Computed values

Q: What does revPBE give for F substituting for O in NiO in Fm-3m (1 in 16) (remark: doubtful: the cells may be in different spin or electronic states, so their differences needn't come from the stated change)?
A: The density of electronic states g(E) within roughly 0.4 eV on either side of the Fermi level is 0.525 states/eV per atom, the degree of spin polarisation around E_F is -17.14 %, the M_tot per cell is 28.16 Bohr magnetons and the largest atomic spin magnetic moment is 1.467 Bohr magnetons.

Q: What does PBEsol give for hcp Sc?
A: The density of electronic states g(E) within roughly 0.4 eV on either side of the Fermi level is 1.699 states/eV per atom.

Task: estimate the r2SCAN result for neutral H_{i} in HfVN2 in #187 (32-atom cell) (remark: doubtful: a missing or small moment may come from starting with too little spin, or none).
Answer: density of electronic states g(E) within roughly 0.4 eV on either side of the Fermi level 0.599 states/eV per atom

Q: What does vdW-DF-cx give for TiWCu2 in #99?
A: The density of electronic states g(E) within roughly 0.4 eV on either side of the Fermi level is 0.894 states/eV per atom and the energy of mixing ΔE_mix (reference states: TiCu and WCu, both in space group P4/nmm) is 57.40 meV atom⁻¹.

Task: estimate the PBE result for Zr3O in #182.
Answer: density of electronic states g(E) within roughly 0.4 eV on either side of the Fermi level 0.685 states/eV per atom

Task: estimate the PBEsol result for a neutral N vacancy (site 1 of 2) in Hf4CN3 in I4/mmm (32-atom cell).
Answer: density of electronic states g(E) within roughly 0.4 eV on either side of the Fermi level 0.283 states/eV per atom

Q: What does LDA give for a neutral C interstitial in MoSiC2 in P63mc (32-atom cell)?
A: The density of electronic states g(E) within roughly 0.4 eV on either side of the Fermi level is 0.401 states/eV per atom.

Task: estimate the RPBE result for NiCuAl in P3m1.
Answer: density of electronic states g(E) within roughly 0.4 eV on either side of the Fermi level 0.576 states/eV per atom

Q: What does r2SCAN+rVV10 give for HfTi3N4 in #12?
A: The density of electronic states g(E) within roughly 0.4 eV on either side of the Fermi level is 0.388 states/eV per atom.

Task: estimate the PBE result for Hf substituting for Mn in Mn6FeCu in Pm-3 (16.7% Hf).
Answer: density of electronic states g(E) within roughly 0.4 eV on either side of the Fermi level 1.334 states/eV per atom, degree of spin polarisation around E_F 2.55 %, M_tot per cell 4.019 Bohr magnetons and largest atomic spin magnetic moment 1.245 Bohr magnetons

Task: estimate the PBE result for Sn_{V} in Hf2TiVN4 in #10 (1 in 4).
Answer: density of electronic states g(E) within roughly 0.4 eV on either side of the Fermi level 0.387 states/eV per atom, degree of spin polarisation around E_F -1.15 %, M_tot per cell 1.647 Bohr magnetons and largest atomic spin magnetic moment 1.366 Bohr magnetons

Q: What does PBE+D3(BJ) give for NbWSe2Te2 in #156?
A: The density of electronic states g(E) within roughly 0.4 eV on either side of the Fermi level is 0.454 states/eV per atom.

Task: estimate the r2SCAN result for a neutral S vacancy in a sheet of Hf3S2Se2Te2 (27-atom cell).
Answer: density of electronic states g(E) within roughly 0.4 eV on either side of the Fermi level 0.303 states/eV per atom

Task: estimate the LAK result for neutral Ge_{Si} (site 2 of 2) in SnSiGe2 in #160 (32-atom cell).
Answer: density of electronic states g(E) within roughly 0.4 eV on either side of the Fermi level 0.039 states/eV per atom

Q: What does LAK give for Cu3MgCd2P4 in #111?
A: The density of electronic states g(E) within roughly 0.4 eV on either side of the Fermi level is 0.463 states/eV per atom.

Q: What does LDA give for Ga2NP in R3m (remark: doubtful)?
A: The density of electronic states g(E) within roughly 0.4 eV on either side of the Fermi level is 0.068 states/eV per atom.

Q: What does r2SCAN give for neutral V_{Mg} in MgB2Si2 in #14 (30-atom cell)?
A: The density of electronic states g(E) within roughly 0.4 eV on either side of the Fermi level is 0.256 states/eV per atom.

Task: estimate the LDA result for Ca_{Ba} in BaMnGe in #129 (25% Ca).
Answer: density of electronic states g(E) within roughly 0.4 eV on either side of the Fermi level 0.841 states/eV per atom, degree of spin polarisation around E_F -21.10 %, M_tot per cell 7.715 Bohr magnetons and largest atomic spin magnetic moment 2.019 Bohr magnetons

Task: estimate the LDA result for Co3Pt2Cu3Al8 in #25.
Answer: density of electronic states g(E) within roughly 0.4 eV on either side of the Fermi level 0.417 states/eV per atom, degree of spin polarisation around E_F 0.43 % and largest atomic spin magnetic moment 0.263 Bohr magnetons

Q: What does r2SCAN give for neutral V_{N} (next to 4 Ti and 2 Zr) in ZrTi3N4 in #65 (32-atom cell)?
A: The density of electronic states g(E) within roughly 0.4 eV on either side of the Fermi level is 0.410 states/eV per atom.

Q: What does PBE give for neutral V_{O} in CuO in #131 (32-atom cell)?
A: The density of electronic states g(E) within roughly 0.4 eV on either side of the Fermi level is 0.566 states/eV per atom.

Q: What does r2SCAN give for Si substituting for Ga in YTi2Ga4 in I4/mmm (6.25% Si)?
A: The density of electronic states g(E) within roughly 0.4 eV on either side of the Fermi level is 0.705 states/eV per atom.

Q: What does r2SCAN+rVV10 give for Cr substituting for Fe (next to 6 Fe and 2 Mn) in MnFe5 in P-3m1 (20% Cr) (remark: doubtful)?
A: The density of electronic states g(E) within roughly 0.4 eV on either side of the Fermi level is 0.604 states/eV per atom, the degree of spin polarisation around E_F is -19.18 %, the M_tot per cell is 9.774 Bohr magnetons and the largest atomic spin magnetic moment is 3.150 Bohr magnetons.

Q: What does r2SCAN give for Ru2CoNi in Pmmm?
A: The density of electronic states g(E) within roughly 0.4 eV on either side of the Fermi level is 1.160 states/eV per atom, the degree of spin polarisation around E_F is -4.99 % and the largest atomic spin magnetic moment is 1.674 Bohr magnetons.